{"compound": "amorphous SiO2 with 4.1 OH per nm²", "system": "Si atom (in a molecule with no bond to the surface; bonded to 3 C and Cl) of intact adsorbed SiMe3Cl, coverage 0.69 per nm²", "method": "r²SCAN on r²SCAN+rVV10 geometries", "remark": "one small patch, and a learned potential made the glass; the surface is metastable, as it has a lower form", "ground-state QTAIM charge of Si [e]": 2.78, "atoms-in-molecules (AIM) charge on Si with the core vacancy present and its charge counted [e]": 1.85, "ΔN_Bader of the adsorbate (core-hole state minus ground state, overestimates charge transfer)": 0.06}